DFT results

Formula, Space group, Method, G [GPa], Tensile modulus [GPa], Poisson coefficient, Crystallographic density D_x [g/cc], Incompressibility K [GPa], A_U, measured
FeBa2O3Br, P4/nmm, r2SCAN+U+rVV10, 35.2, 88.0, 0.25, 5.85, 51.4, 1.6, -
SrAuGa, Imm2, r2SCAN, 23.1, 60.5, 0.31, 8.21, 49.1, 0.65, -
NiCoTe2O6, C2, r2SCAN+U, 22.9, 59.3, 0.30, 5.44, 39.1, 2.8, -
ZrYGe, I4/mmm, r2SCAN, 43.4, 110, 0.27, 6.09, 77.9, 0.68, -
AgIrMg4La2, Amm2, r2SCAN, 20.4, 54.6, 0.34, 5.83, 55.9, 3.8, -
fibrous red P, P-1, r2SCAN+rVV10, 13.1, 32.6, 0.24, 2.32, 13.5, 8.2, "P (black, Cmce): bulk modulus = 30.4 GPa (298 K, isothermal); P (white, I-43m): shear modulus = 1.77 GPa, Young's modulus = 4.61 GPa, Poisson's ratio = 0.335, density = 1.8 g/cm³ (298 K)"
InZn2SrGe, I4mm, r2SCAN, 32.4, 81.4, 0.26, 6.11, 55.4, 0.01, -
Ca2BaF7, C2/m, r2SCAN, 33.4, 85.6, 0.28, 4.09, 65.3, 0.24, -